| Formula | Symmetry | Case | Functional | Remark | Result |
|---|---|---|---|---|---|
| tetragonal HfZrV₂Ge₂ | No. 99 | - | DFT (r2SCAN) | - | volume 16.6 Å³/atom |
| orthorhombic In₄GaAsSb₄ | No. 44 | (001) plane strained biaxially by +2.4% | DFT (r2SCAN) | - | longest distance from Sb to its first shell of neighbours 2.838 Å; strain normal to the (001) plane -2.516 % |
| triclinic AlPSSe₃ | No. 1 | - | hybrid DFT (HSE06) | - | theoretical band gap 2.51 eV |
| orthorhombic Ca₈N₂P₂TeSe | No. 38 | - | DFT (PBEsol) | doubtful: the cell and its end members may not have kept one structure | energy of mixing from Ca4NPTe and Ca4NPSe in the Cmcm structure 2.434 meV/atom |
| monoclinic ordered Hf₁.₅Zr₀.₅Sb | No. 12 | - | optPBE-vdW | - | density of states within about 0.4 eV of the Fermi level 0.680 states/eV per atom; energy of mixing from Zr2Sb and Hf2Sb in the I4/mmm structure 12.38 meV/atom |
| tetragonal CaZnO₂ | No. 123 | - | r²SCAN+SOC | - | density of states within about 0.2 eV of the Fermi level 0.044 states/eV per atom |
| AuIrS2 | R-3m | - | DFT (PBEsol) | - | elastic constant C13 108.6 GPa; elastic constant C33 342.1 GPa; elastic constant C44 20.96 GPa; Poisson's ratio (Hill average) 0.368; longitudinal speed of sound in a polycrystal 4.317 km/s; transverse speed of sound in a polycrystal 1.972 km/s |
| tetragonal CsRbAg₂Se₂ | No. 99 | - | DFT (PBEsol) | - | energy of formation -0.63 eV/atom |
| tetragonal GeS₂ | No. 122 | (001) plane strained biaxially by -1.5% | DFT (PBEsol) | - | lowest optical phonon at the zone centre (negative if imaginary) 90.14 cm⁻¹ |
| orthorhombic YRhC₂ | No. 38 | - | OFR2 | - | volume 13.1 Å³/atom |
| KPtO6I | P312 | - | DFT-LDA | - | volume 14.9 Å³/atom |
| Mg4ZnSn | P4/mmm | - | PET-OMAD-S (machine-learned potential) | - | bulk modulus 42 GPa |
| cubic NbAgCu₄ | No. 216 | - | HSEsol | without LO-TO splitting | top optical phonon 358 cm-1 |
| tetragonal NiRhAl₂ | No. 123 | - | hybrid DFT (HSE06) | - | energy of formation -0.99 eV/atom |
| tetragonal TiRh₄Al₃ | No. 123 | - | r²SCAN+SOC | - | density of states within about 0.2 eV of the Fermi level 0.488 states/eV per atom |
| trigonal Na₂Se | No. 164 | - | DFT-LDA | - | theoretical smallest direct gap 1.229 eV |